Simulation summary

Q: What does PET-OMat-S (machine-learned potential) give for tetragonal Mg2Zn2S3Se in P4/mmm?
A: The ΔHf is -0.9 eV/atom.

Task: estimate the MACE-MPA-0 (machine-learned potential) result for trigonal In2FeCo9N3 in P-3m1.
Answer: ΔHf 0.0 eV/atom

Q: What does SevenNet-0 (machine-learned potential) give for GeHfO3 in R3m?
A: The ΔHf is -2.6 eV/atom.

Q: What does AM05 give for monoclinic Ag2BiO3 in Pc (remark: doubtful: it includes the strain energy of another functional's geometry)?
A: The ΔHf is -0.5 eV/atom.

Q: What does r2SCAN give for Zr2V3Pt in P63/mmc?
A: The ΔHf is -0.5 eV/atom.

Q: What does PBEsol give for monoclinic Co3GaAl2In in C2/m?
A: The ΔHf is -0.3 eV/atom.

Q: What does RPA@r²SCAN give for Co3SiGe3 in Cm?
A: The ΔHf is -0.1 eV/atom.

Task: estimate the MACE-MPA-0 (machine-learned potential) result for Ba2PtNi in R3m.
Answer: ΔHf -0.4 eV/atom

Q: What does HSE06 give for tetragonal SrB2C2 in I4/mcm?
A: The ΔHf is -0.3 eV/atom.

Task: estimate the SevenNet-0 (machine-learned potential) result for orthorhombic Ag2GeTe3 in Imm2.
Answer: ΔHf -0.1 eV/atom

Task: estimate the HSE06 result for ZrNi3Zn2 in P-3m1 (remark: doubtful: it includes the strain energy of another functional's geometry).
Answer: ΔHf -0.3 eV/atom

Task: estimate the LDA result for a sheet of As5P in Aem2 (1 layer).
Answer: ΔHf 0.2 eV/atom